* Ti2PtNiAl2 (P-6m2): EAM (force field) bulk modulus K 100 GPa
* Mg4SnS3Se2 (Imm2): PET-OMAD-S (machine-learned potential) (remark: without LO-TO splitting) highest-frequency Γ mode without LO–TO splitting 310 1/cm
* InGaAs2O8 (P-1): MACE-MPA-0 (machine-learned potential) G_H 93.79 GPa, E_Hill 238.0 GPa, isotropic Poisson ratio (VRH) 0.269, longitudinal sound speed in the polycrystalline material 7.025 km s⁻¹, polycrystalline transverse sound velocity 3.949 km s⁻¹, Debye temperature from elastic constants 594.8 K
* CoAuAgIn2 (P3m1): MACE-MPA-0 (machine-learned potential) heat of formation 0.1 eV atom⁻¹
* Pb2CdSSe2 (Imm2): SevenNet-l3i5 (machine-learned potential) heat of formation -0.5 eV atom⁻¹
* CrCu3Se4 (P-43m): HISS net magnetization 0.1 μB/atom
* Pb4Se3S (Pm-3m): hybrid DFT (HSE06) calculated band gap E_g 0.6 eV
* Ti2HfRh3 (P4/mmm): vdW-DF3-opt1 volume per atom 15 Å3/atom
* Mg2ZrRh4In (P4/mmm): hybrid DFT (HSE06) calculated band gap E_g 0.0 eV
* 2H-WSe2, +1.8% shear strain between [11-20] and [0001]: r²SCAN+D3(BJ) strain energy E_s 0.359 meV atom⁻¹, tangential stress 0.309 GPa
* stannite Cu2HgGeS4 (I-42m): r²SCAN50+SOC calculated minimum direct band gap 3.680 eV [experimental value: Cu2HgGeS4 (high-temperature orthorhombic, Pmn21): band gap = 1.6 eV]
* LaCu2GeSi (I4mm): HISS DOS near E_F (about ±0.2 eV) 0.225 states/eV per atom, G_H 70.21 GPa, E_Hill 172.5 GPa, stiffness matrix element C11 198.3 GPa, stiffness matrix element C12 45.14 GPa, stiffness matrix element C13 76.34 GPa
* LiH2I (Pmmn): HSE06+D3 calculated band gap E_g 5.3 eV
* Ga5N4As (I-4m2): PET-OMAD-S (machine-learned potential) stiffness matrix element C44 81.20 GPa, isotropic Poisson ratio (VRH) 0.305, Vickers hardness (empirical model) 9.698 GPa, longitudinal sound speed in the polycrystalline material 6.156 km s⁻¹, polycrystalline transverse sound velocity 3.261 km s⁻¹, Debye temperature from elastic constants 459.3 K
* Ni2GaAl (Fm-3m): DFT-PBEsol DOS near E_F (about ±0.2 eV) 0.427 states/eV per atom, mean Fermi velocity ⟨v_F⟩ 7.112 10⁵ m/s, directionally averaged bare plasma frequency 7.256 eV, ρ_0λ averaged over transport directions 7.162 10⁻¹⁶ Ω m²
* hexagonal close-packed Rh, at 8 GPa: DFT (LDA) ρλ product along [001] 2.575 10⁻¹⁶ Ω m²